DFT results

When Sn₄Se₅S₃ (Pm) is calculated with r2SCAN+D3(BJ), the average Sn-site bond length (6 nearest neighbors) is 2.658 Å.
We ran r2SCAN+rVV10 on SnPt3S8 (C2/m) and found that its average Sn-site bond length (6 nearest neighbors) is 2.548 Å.